Calculations on the removal of one surface atom as GeH2(g) on initially bare Si0.5Ge0.5(100), with buckled dimers (p(2×2)), after adsorbing 6.5 HF per nm² (lateral cell area of 1.23 nm²) with HSE06//r2SCAN+rVV10 (remark: not checked against measurements; a rebuilt layer, which a real surface needn't reach; an upper bound; one random arrangement of the alloy) yield a lowest removal energy found among the sites, with any ligands supplied by the surface of 2.63 eV.
With RPBE//r2SCAN+rVV10, we obtain for the removal of one surface atom as AlCl3(g) on initially bare amorphous Al2O3, after adsorbing 5.4 HCl per nm² (1.11 nm² cell) (remark: not checked against measurements; a rebuilt layer, which a real surface needn't reach; an upper bound; one patch of a glass that a learned potential made) a lowest removal energy found among the sites, with any ligands supplied by the surface of 1.43 eV.
With r2SCAN+rVV10, we obtain for the removal of one surface atom as ZnBr2(g) on hydroxylated wz-ZnO(0001) with a bridging OH density of 5.6 nm⁻², after 5.5 nm⁻² of the OH were replaced by Br (lateral cell area of 1.08 nm²) (remark: not checked against measurements; an upper bound; the polar slab has an unscreened field) a lowest removal energy found among the sites, with any ligands supplied by the surface of 3.88 eV.
Calculations on the removal of one surface atom as H2O(g) on HF-adsorbed rutile TiO2(110) (surface density 3.5 HF nm⁻², no preadsorbed species) (lateral cell area of 1.15 nm²) with RPBE//r2SCAN+rVV10 (remark: not checked against measurements; a rebuilt layer, which a real surface needn't reach; an upper bound; sensitive to the slab's thickness) yield a lowest removal energy found among the sites, with any ligands supplied by the surface of 0.42 eV.
With HSE06//r2SCAN+rVV10, we obtain for the removal of one surface atom as SiF4(g) on α-cristobalite SiO2(101) with 4.9 F per nm², after adsorbing 3.7 HF per nm² (1.63 nm² cell) (remark: not checked against measurements; a rebuilt layer, which a real surface needn't reach; an upper bound) a lowest removal energy found among the sites, with any ligands supplied by the surface of 1.72 eV.
With HSE06//r2SCAN+rVV10, we obtain for the removal of one surface atom as SiCl2(g) on initially unpassivated, dimerized silicon (100) in the buckled p(2×2) structure, after taking up 5.1 HCl per nm² by adsorption (lateral cell area of 1.18 nm²) (remark: not checked against measurements; a rebuilt layer, which a real surface needn't reach; an upper bound) a lowest removal energy found among the sites, with any ligands supplied by the surface of 3.08 eV.
Calculations on the removal of one surface atom as NO(g) on initially bare TiN(100), after replacing 2.8 N per nm² by 2 O each (lateral cell area of 0.71 nm²) with rev-vdW-DF2//r2SCAN+rVV10 (remark: not checked against measurements; a rebuilt layer, which a real surface needn't reach; an upper bound) yield a lowest removal energy found among the sites, with any ligands supplied by the surface of 7.60 eV.
With r2SCAN+rVV10, we obtain for the removal of one surface atom as HfBr4(g) on hydroxylated monoclinic HfO2(001), with 7.6 bridging OH per nm², after replacing 5.7 OH per nm² by Br (lateral cell area of 1.05 nm²) (remark: not checked against measurements; an upper bound) a lowest removal energy found among the sites, with any ligands supplied by the surface of 4.08 eV.
Calculations on the removal of one surface atom as NH3(g) on AlN(10-10), with one NH2 on each top Al and one H on each top N, after adsorbing 6.5 HCl per nm² (0.93 nm² cell) with RPBE//r2SCAN+rVV10 (remark: not checked against measurements; an upper bound) yield a lowest removal energy found among the sites, with any ligands supplied by the surface of 0.32 eV.
With r2SCAN+rVV10, we obtain for the removal of one surface atom as RuOCl4(g) on (0001) surface of ruthenium with a quarter monolayer of oxygen in a (2×2) array of hcp hollows, following uptake of 11.9 chlorine atoms per square nanometer (lateral cell area of 1.01 nm²) (remark: not checked against measurements; a rebuilt layer, which a real surface needn't reach; an upper bound; r2SCAN+rVV10's magnetism here may be an artefact) a lowest removal energy found among the sites, with any ligands supplied by the surface of 3.40 eV.
With rev-vdW-DF2//r2SCAN+rVV10, we obtain for the removal of one surface atom as CuBr(g) on Br/Cu(100) with 1.0 Br atoms nm⁻² adsorbed on the originally clean surface (lateral cell area of 1.01 nm²) (remark: not checked against measurements; an upper bound) a lowest removal energy found among the sites, with any ligands supplied by the surface of 3.93 eV.
With RPBE//r2SCAN+rVV10, we obtain for the removal of one surface atom as GaF3(g) on β-Ga2O3 (010) facet (fluorinated, rearranged, F in terminal and bridging positions) after an areal HF uptake of 1.5 nm⁻² (lateral cell area of 1.37 nm²) (remark: not checked against measurements; a rebuilt layer, which a real surface needn't reach; an upper bound) a lowest removal energy found among the sites, with any ligands supplied by the surface of 1.58 eV.